Task: estimate the PBE0-D3(BJ)/SMD//B3LYP-D4 with no outer waters and a literature proton hydration energy result for the equilibrium between [Sr(C3H3O4)(H2O)6]⁺ + H2O and [Sr(C3H2O4)(H2O)7] + H⁺ in water (ligand, in any protonation state: malonate) (remark: the same calculation in ωB97M-V/SMD missed its lab check; the method's mean absolute error on like measurements is 4.1 log units).
Answer: acid dissociation constant (pKa) at 25 °C 8.5

Task: estimate the LC-ωPBE-D3(BJ)/SMD//B3LYP-D4 with no outer waters and a literature proton hydration energy result for the deprotonation of [Zr(C6H5O7)(OH)(H2O)4] in water to give [Zr(C6H5O7)(OH)2(H2O)2]⁻, H2O and H⁺ (ligand, in any protonation state: citrate) (remark: the same calculation in ωB97M-V/SMD missed its lab check; the method's mean absolute error on like measurements is 4.1 log units).
Answer: acid dissociation constant (pKa) at 25 °C 2.3

Task: estimate the PBE0-D3(BJ)/SMD//B3LYP-D4 with no outer waters and a literature proton hydration energy result for the aqueous equilibrium [Ca(C6H5O2)(H2O)5]⁺ + H2O ⇌ [Ca(C6H4O2)(H2O)6] + H⁺ (ligand, in any protonation state: catecholate) (remark: the same calculation in ωB97M-V/SMD missed its lab check; the method's mean absolute error on like measurements is 4.1 log units).
Answer: acid dissociation constant (pKa) at 25 °C 13.8

Task: estimate the ωB97M-V/SMD//B3LYP-D4 with 12 explicit outer waters result for the aqueous equilibrium [Sc(C6H4O2)(H2O)4]⁺ ⇌ [Sc(C6H4O2)(OH)(H2O)3] + H⁺ (ligand, in any protonation state: catecholate) (remark: this method missed its lab check; the method's mean absolute error on like measurements is 1.6 log units).
Answer: acid dissociation constant (pKa) at 25 °C 7.1 and standard molar Gibbs energy of reaction at 25 °C 40.5 kJ mol⁻¹

Q: What does ωB97M-V/SMD//B3LYP-D4 with 12 explicit outer waters give for the aqueous-phase process [Ce(NO3)(H2O)8]³⁺ → [Ce(NO3)(OH)(H2O)6]²⁺ + H2O + H⁺ (ligand, in any protonation state: nitrate) (remark: this method missed its lab check; the method's mean absolute error on like measurements is 1.6 log units)?
A: The acid dissociation constant (pKa) at 25 °C is -3.8 and the standard molar Gibbs energy of reaction at 25 °C is -21.6 kJ mol⁻¹.

Task: estimate the r2SCAN-D4/SMD//B3LYP-D4 with 12 explicit outer waters result for the reaction [Sn(NH2OH)(H2O)4]²⁺ ⇌ [Sn(NH2OH)(OH)(H2O)2]⁺ + H2O + H⁺ in aqueous solution (ligand, in any protonation state: hydroxylamine) (remark: the same calculation in ωB97M-V/SMD missed its lab check; the method's mean absolute error on like measurements is 2.6 log units).
Answer: acid dissociation constant (pKa) at 25 °C -0.4

Task: estimate the DLPNO-CCSD(T)/CBS//B3LYP-D4 plus ωB97M-V/SMD solvation with no outer waters and a literature proton hydration energy result for the loss of H⁺ from [Ru(C2H8N2)(H2O)4]²⁺ to form [Ru(C2H8N2)(OH)(H2O)3]⁺ in aqueous solution (ligand, in any protonation state: ethylenediamine) (remark: the same calculation in ωB97M-V/SMD missed its lab check; the method's mean absolute error on like measurements is 4.4 log units).
Answer: acid dissociation constant (pKa) at 25 °C 11.8

Q: What does LC-ωPBE-D3(BJ)/SMD//B3LYP-D4 with no outer waters and a literature proton hydration energy give for the aqueous equilibrium [Pb(C3H3O4)(H2O)3]⁺ ⇌ [Pb(C3H2O4)(H2O)3] + H⁺ (ligand, in any protonation state: malonate) (remark: the same calculation in ωB97M-V/SMD missed its lab check; the method's mean absolute error on like measurements is 4.1 log units)?
A: The acid dissociation constant (pKa) at 25 °C is 5.4.

Task: estimate the LC-ωPBE-D3(BJ)/SMD//B3LYP-D4 with no outer waters and a literature proton hydration energy result for H⁺ release from aqueous [Fe(C2H7O7P2)(H2O)5]⁺ with elimination of H2O to form dissolved [Fe(C2H6O7P2)(H2O)4] (ligand, in any protonation state: 1-hydroxyethane-1,1-diphosphonate) (remark: the same calculation in ωB97M-V/SMD missed its lab check; the method's mean absolute error on like measurements is 4.1 log units).
Answer: acid dissociation constant (pKa) at 25 °C -2.1

Task: estimate the r2SCAN-D4/SMD//B3LYP-D4 with 12 explicit outer waters result for the deprotonation of [Zr(C2H4NO2)2(OH)2(H2O)2] in water to give [Zr(C2H4NO2)2(OH)3]⁻, H2O and H⁺ (ligand, in any protonation state: glycinate) (remark: the same calculation in ωB97M-V/SMD missed its lab check; the method's mean absolute error on like measurements is 2.6 log units).
Answer: acid dissociation constant (pKa) at 25 °C 5.3

Task: estimate the PBE0-D3(BJ)/SMD//B3LYP-D4 with 12 explicit outer waters result for the loss of H⁺ from [Au(NO3)(H2O)3]²⁺ to form [Au(NO3)(OH)(H2O)2]⁺ in aqueous solution (ligand, in any protonation state: nitrate) (remark: the same calculation in ωB97M-V/SMD missed its lab check; the method's mean absolute error on like measurements is 2.2 log units).
Answer: acid dissociation constant (pKa) at 25 °C -2.5

Task: estimate the PBE0-D3(BJ)/SMD//B3LYP-D4 with no outer waters and a literature proton hydration energy result for the acid dissociation [Bi(C4H4O6)(H2O)5]⁺ ⇌ [Bi(C4H3O6)(H2O)3] + 2 H2O + H⁺ in water (ligand, in any protonation state: L-tartrate) (remark: the same calculation in ωB97M-V/SMD missed its lab check; the method's mean absolute error on like measurements is 4.1 log units).
Answer: acid dissociation constant (pKa) at 25 °C -0.4

Q: What does ωB97M-V/SMD//B3LYP-D4 with 12 explicit outer waters plus a DLPNO-CCSD(T) correction found without them give for the aqueous equilibrium [Pt(NH2OH)(H2O)3]²⁺ ⇌ [Pt(NH2OH)(OH)(H2O)2]⁺ + H⁺ (ligand, in any protonation state: hydroxylamine) (remark: the same calculation in ωB97M-V/SMD missed its lab check; the method's mean absolute error on like measurements is 1.9 log units)?
A: The acid dissociation constant (pKa) at 25 °C is -0.4.

Task: estimate the ωB97M-V/SMD//B3LYP-D4 with no outer waters and a literature proton hydration energy result for the formation of the [Ti(C2H3O2)2(OH)3]⁻ anion by H⁺ release from aqueous [TiO(C2H3O2)2(H2O)2] (ligand, in any protonation state: acetate) (remark: this method missed its lab check; the method's mean absolute error on like measurements is 4.1 log units).
Answer: acid dissociation constant (pKa) at 25 °C 3.4 and standard molar Gibbs energy of reaction at 25 °C 19.2 kJ mol⁻¹

Q: What does ωB97M-V/C-PCM//B3LYP-D4 with no outer waters and a literature proton hydration energy give for the reaction [Sc(C2H7O7P2)(H2O)6]²⁺ ⇌ [Sc(C2H6O7P2)(H2O)5]⁺ + H2O + H⁺ in aqueous solution (ligand, in any protonation state: 1-hydroxyethane-1,1-diphosphonate) (remark: the same calculation in ωB97M-V/SMD missed its lab check)?
A: The acid dissociation constant (pKa) at 25 °C is -6.0.

Task: estimate the PBE0-D3(BJ)/SMD//B3LYP-D4 with 12 explicit outer waters result for the loss of H⁺ from [Hf(C2H5NO2)(OH)2(H2O)3]²⁺ to form [Hf(C2H4NO2)(OH)2(H2O)3]⁺ in aqueous solution (ligand, in any protonation state: glycinate) (remark: the same calculation in ωB97M-V/SMD missed its lab check; the method's mean absolute error on like measurements is 2.2 log units).
Answer: acid dissociation constant (pKa) at 25 °C 3.2

Q: What does ωB97M-V/SMD//B3LYP-D4 with no outer waters and a literature proton hydration energy give for the reaction [In(C2H3N3)2(H2O)4]³⁺ ⇌ [In(C2H3N3)2(OH)(H2O)3]²⁺ + H⁺ in aqueous solution (ligand, in any protonation state: 1,2,4-triazole) (remark: this method missed its lab check; the method's mean absolute error on like measurements is 4.1 log units)?
A: The acid dissociation constant (pKa) at 25 °C is -1.0 and the standard molar Gibbs energy of reaction at 25 °C is -5.8 kJ mol⁻¹.

Task: estimate the ωB97M-V/SMD//B3LYP-D4 with 12 explicit outer waters plus a DLPNO-CCSD(T) correction found without them result for the aqueous equilibrium [Hf(C2H3O2)(OH)(H2O)4]²⁺ + H2O ⇌ [Hf(C2H3O2)(OH)2(H2O)4]⁺ + H⁺ (ligand, in any protonation state: acetate) (remark: the same calculation in ωB97M-V/SMD missed its lab check; the method's mean absolute error on like measurements is 1.9 log units).
Answer: acid dissociation constant (pKa) at 25 °C 4.8

Q: What does r2SCAN-D4/SMD//B3LYP-D4 with 12 explicit outer waters give for the reaction [Zr(C2O4)(H2O)6]²⁺ ⇌ [Zr(C2O4)(OH)(H2O)4]⁺ + H2O + H⁺ in aqueous solution (ligand, in any protonation state: oxalate) (remark: the same calculation in ωB97M-V/SMD missed its lab check; the method's mean absolute error on like measurements is 2.6 log units)?
A: The acid dissociation constant (pKa) at 25 °C is -2.8.

Task: estimate the ωB97M-V/C-PCM//B3LYP-D4 with no outer waters and a literature proton hydration energy result for the reaction [TiO(C3H4O4)(H2O)4]²⁺ ⇌ [TiO(C3H3O4)(H2O)3]⁺ + H2O + H⁺ in aqueous solution (ligand, in any protonation state: malonate) (remark: the same calculation in ωB97M-V/SMD missed its lab check).
Answer: acid dissociation constant (pKa) at 25 °C -12.4

Q: What does ωB97M-V/C-PCM//B3LYP-D4 with no outer waters and a literature proton hydration energy give for H⁺ release from aqueous [Zn(CH2N5)(H2O)5]⁺ with elimination of H2O to form dissolved [Zn(CH2N5)(OH)(H2O)3] (ligand, in any protonation state: 5-aminotetrazolate) (remark: the same calculation in ωB97M-V/SMD missed its lab check)?
A: The acid dissociation constant (pKa) at 25 °C is 6.9.

Task: estimate the r2SCAN-D4/SMD//B3LYP-D4 with no outer waters and a literature proton hydration energy result for the aqueous-phase conversion of [Mn(C2H4NO2)(H2O)4]⁺ to [Mn(C2H4NO2)(OH)(H2O)3] with release of H⁺ (ligand, in any protonation state: glycinate) (remark: the same calculation in ωB97M-V/SMD missed its lab check; the method's mean absolute error on like measurements is 4.0 log units).
Answer: acid dissociation constant (pKa) at 25 °C 11.8